[optB88-vdW//rev-vdW-DF2] decomposition of surface-bound CH₂NH₂ to surface-bound CH₂ and NH₂ on silicon-terminated Mo₃Si(110) (remark: the same calculation in rev-vdW-DF2 missed its lab check): activation barrier from the adsorbed reactant = 1.19 eV
[harmonic transition-state theory on r²SCAN+rVV10//rev-vdW-DF2] reaction Rh(EtCp)* → Rh(cyclo[C(CHCH3)CHCHCHCH])* + H* on Rh(111) (remark: the same calculation in rev-vdW-DF2 missed its lab check on barriers; the slab's lower magnetic state isn't used): log10 of the forward rate constant in s⁻¹ (200 °C) = 5.7, log10 of the forward rate constant in s⁻¹ (300 °C) = 6.9, log10 of the forward rate constant in s⁻¹ (400 °C) = 7.7, log10 of the backward rate constant in s⁻¹ (300 °C, per site at unit coverages) = 2.6
[scalar-relativistic r²SCAN] V + Lu system (two neutral atoms in free space), zero of energy at infinitely separated atoms, lowest electronic state obtained (remark: not checked against measurements; r2SCAN's free V atom has a configuration that isn't the lowest in CCSD(T)): interaction energy (1 Å apart) = 122.2 eV, interaction energy (1.1 Å apart) = 74.78 eV, interaction energy (1.2 Å apart) = 46.27 eV, interaction energy (1.3 Å apart) = 28.20 eV, interaction energy (1.4 Å apart) = 16.74 eV, interaction energy (1.5 Å apart) = 9.658 eV
[PBEsol + Boltzmann transport with a constant mean free path] hexagonal Ni₄LaB (P6/mmm, no. 191), r2SCAN-relaxed structure (remark: the same calculation in r2SCAN missed its lab check; so anisotropic that a polycrystal's value can lie far from the mean): apparent carrier density from the size of the mean Hall coefficient at 295 K = 2.01 ×10²² cm⁻³, Hall mobility at 295 K per nm of mean free path = 1.86 cm²/(V s)
[LAK on r²SCAN geometries] amorphous indium-gallium oxide (1:1 In:Ga), O atom (bonded to 3 In; to 4 In and 1 Ga without the defect; 3.12 Å from the defect) at interstitial H (charge +1; as a hydroxyl; nearest metals Ga at 2.4 Å, In at 2.7 Å, Ga at 3.0 Å, Ga at 3.0 Å and In at 3.1 Å) (remark: such values missed their lab check; a learned potential made the glass): quadrupole coupling C_Q of ¹⁷O = 5.18 MHz
[optB88-vdW//rev-vdW-DF2] reaction Pt(acac)2(g) + 1/2 Si2H6(g) → PtSi(s) + 2 CH3C(O)CHCCH2(g) + 1/2 H2(g) + 2 H2O(g), acac: acetylacetonate (remark: this method missed its lab check, putting depositions too far uphill): electronic reaction energy = 0.96 eV, reaction free energy with each gas at 1 bar (200 °C) = -1.64 eV, reaction free energy with each gas at 1 bar (300 °C) = -2.15 eV, reaction free energy with each gas at 1 bar (400 °C) = -2.66 eV
[LAK on r²SCAN geometries] amorphous indium-zinc oxide (1:1 In:Zn), In atom (neighbours O at 2.08, 2.12, 2.19, 2.21, 2.37 and 2.61 Å; nearest metal Zn at 2.96 Å; 5.15 Å from the defect) at an O vacancy (charge +1; the missing O was bonded to 3 In and 1 Zn; nearest metals In at 2.1 Å, In at 2.5 Å, Zn at 2.6 Å, In at 2.9 Å and Zn at 3.4 Å) (remark: not checked against measurements; a learned potential made the glass; it may ionize in a larger cell; the isotropic part lacks core polarization; this form is never the stable one in HSE06): isotropic ¹¹⁵In hyperfine coupling = 175 MHz, principal ¹¹⁵In hyperfine value (smallest in size) = 169 MHz, principal ¹¹⁵In hyperfine value (middle in size) = 170 MHz, principal ¹¹⁵In hyperfine value (largest in size) = 185 MHz
[HSE06] rutile TiO2 (P42/mnm), Fe on Ti's site, charge +2, spin 2, about Cs symmetry, nucleus: O with 1 Fe at 1.90 Å and 2 Ti at 2.21 to 2.23 Å, 1.9 Å from the atom with the most spin: principal ¹⁷O hyperfine value (smallest in size) = 15.3 MHz, principal ¹⁷O hyperfine value (middle in size) = 17.5 MHz, principal ¹⁷O hyperfine value (largest in size) = -77.9 MHz, core-polarization part of the isotropic ¹⁷O hyperfine coupling = 26.6 MHz
[r²SCAN with HSE06 band edges] gallium nitride (GaN), Ti-for-Ga substitution (TiGa), each chemical potential set to the energy per atom of the pure element (remark: not checked against measurements): formation energy with Fermi level in mid gap = -2.18 eV, most stable charge with Fermi level in mid gap = 1 e
[RPBE on r²SCAN+rVV10 geometries] a shorted capacitor of wurtzite AlN (0001) between IrAl(110) electrodes, 8 cation planes thick, CsCl-type IrAl strained to fit the film, abrupt single-domain model (remark: not checked against measurements; the electrode is strained by up to 5.8%; sensitive to the k-mesh): out-of-plane electric field in the film (negative if it opposes the polarization) = 0.2 MV/cm
[ωB97M-V//ωB97X-D3(BJ)] gas-phase dissociative ionization e⁻ + SiCl3(acac) → SiCl2(acac) + Cl⁺ + 2 e⁻, acac: acetylacetonato (remark: not checked against measurements): thermochemical threshold energy at 0 K = 15.92 eV
[RPBE] substitutional Ni on Si sites at the Σ11 (113)[11̄0] symmetric tilt grain boundary of fluorite-type NiSi₂, antisite atoms at a planar density of 1 per 0.72 nm² (remark: not checked against measurements): Rice-Wang change in the work of separation per antisite atom (negative if embrittling) (antisite atom at its most stable site on either fracture surface) = 0.50 eV
[HSE06] α-quartz silica (P3₂21, no. 154), As-for-Si substitution neighboring a F-for-O substitution (AsSi–FO), charge -1, spin 1/2, about C1 symmetry, nucleus: O with 1 Si at 1.58 Å and 1 As at 2.04 Å, 2.04 Å from the atom with the most spin (remark: this charge is never the stable one): principal ¹⁷O hyperfine value (smallest in size) = -21.8 MHz, principal ¹⁷O hyperfine value (middle in size) = -23.1 MHz, principal ¹⁷O hyperfine value (largest in size) = -54.4 MHz, core-polarization part of the isotropic ¹⁷O hyperfine coupling = 7.69 MHz
[HSE06] substitutional Br on the Se site in freestanding 2H-WSe₂ monolayer: most stable charge with Fermi level in mid gap = 1 e, highest stable charge = 1 e, lowest stable charge = 0.00 e
[r²SCAN+rVV10] otherwise clean Si(001)-2×1, reaction I* + H* → HI(g) (recombinative desorption) at the two atoms of one dimer (Ge-I and Ge-H), 2.36 nm² cell (remark: this method missed its lab check on barriers): activation barrier = 1.76 eV, reverse barrier (from the adsorbed products) = 0.02 eV, overall barrier (largest rise from any state to a later one, desorption included) = 2.31 eV
[optB88-vdW//rev-vdW-DF2] SiBr₃/HfSi(210) adsorption system (Si-terminated surface, crystal axes chosen so that b < c < a) (remark: the same calculation in rev-vdW-DF2 missed its lab check): formation energy (against HBr(g), SiH4(g) and H2(g)) = -4.64 eV
[r²SCAN+rVV10] a-As₂Se₃, reaction As-As + H2O → As-OH + H-As of one molecule with one As-As bond, at one 2.57 Å bond picked as typical, with the attacked As bonded to 2 Se and 1 As, and the leaving As to 2 Se and 1 As at angles of 96° and 97° to the bond (remark: this method missed its lab check on reaction energies; a learned potential made the glass): free energy of reaction (each gas at 1 bar, 25 °C) = 1.15 eV, free energy of reaction (each gas at 1 bar, 400 °C) = 1.76 eV, free energy of reaction (each gas at 1 bar, 900 °C) = 2.53 eV
[r2SCAN] amorphous indium-gallium oxide (3:1 In:Ga), O atom (bonded to 4 In; 3.77 Å from the defect) at an O vacancy holding two H (charge +2; as one H on metal and a hydroxyl; the missing O was bonded to 1 In and 2 Ga; nearest metals In at 1.8 Å, Ga at 1.8 Å, Ga at 2.7 Å, Ga at 2.9 Å and Ga at 3.5 Å) (remark: not checked against measurements; a learned potential made the glass; without the cell's charged background, about 0.2 eV higher per unit of positive charge; with the core hole its sign may differ): initial-state O 1s binding-energy shift (relative to its element's mean in the defect-free film) = 0.01 eV, initial-state O 1s binding-energy shift (relative to the same atom without the defect) = -0.17 eV
[a collision-limit estimate on ωB97M-V//PBE0-D3(BJ)] gas-phase reaction TiCl3(OMe) → TiCl2(OMe) + Cl (remark: not checked against measurements): log10 of an upper bound on the high-pressure rate constant in s⁻¹ (200 °C) = -22.5, log10 of an upper bound on the high-pressure rate constant in s⁻¹ (300 °C) = -15.4, log10 of an upper bound on the high-pressure rate constant in s⁻¹ (400 °C) = -10.5
[HSE06 on r²SCAN geometries] amorphous phase of In-Ga-Zn-O with 2:2:1 cation stoichiometry, Ga atom (neighbours O at 1.84, 1.92, 1.95, 2.02 and 2.17 Å; nearest metal Zn at 3.08 Å; 2.49 Å from the defect) at interstitial H (charge +1; as a hydroxyl; nearest metals Ga at 2.5 Å, Zn at 2.6 Å, In at 2.8 Å, In at 2.8 Å and In at 3.0 Å) (remark: such values missed their lab check; a learned potential made the glass; the sign means little, as η is near 1): quadrupole coupling C_Q of ⁷¹Ga = -17.1 MHz, field-gradient asymmetry η = 0.97
[rev-vdW-DF2//r²SCAN+rVV10] surface formed by adsorbing 14.2 F per nm² on clean NiSi(010) (Miller indices in the Pnma cell whose shortest axis is b), reaction 1/2 F2(g) → F(surface), surface area of 1.13 nm² per cell (remark: not checked against measurements; a rebuilt layer, which a real surface needn't reach; the starting surface has a lower form): mean reaction energy (from zero up to this coverage) = -3.95 eV, mean reaction energy (from 10.6 per nm² up to this coverage) = -3.83 eV
[PBEsol ΔSCF on r²SCAN+rVV10 geometries] amorphous HfO₂ bearing 6.7 OH groups per square nanometer, Ta atom (bonded to 5 Cl, and to O of the surface) of intact adsorbed TaCl5, surface coverage 0.84 nm⁻² (remark: its lab check passed, but had no case like this; one small patch, and a learned potential made the glass; its calibration, in a metal, may not carry over; a bond of the surface opens; less sure for a transition metal in a compound): core-level Ta 4f7/2 binding energy (from the vacuum level of the adsorbate-free surface, calibrated to one measured line) = 30.55 eV
[B2GP-PLYP-D3(BJ)//ωB97X-D3(BJ)] gas-phase dissociative ionization e⁻ + SiCl(NMe2) → Si(NMe2) + Cl⁺ + 2 e⁻ (remark: not checked against measurements): thermochemical threshold energy at 0 K = 17.34 eV
[PBE0-D3(BJ)] gaseous B(vinyl)Cl2: B-C distance (centre to ligand) = 1.536 Å, B-Cl distance (centre to ligand) = 1.750 Å, intrinsic atomic orbital charge on the central B = 0.20 e, Bader charge on the central B = 2.04 e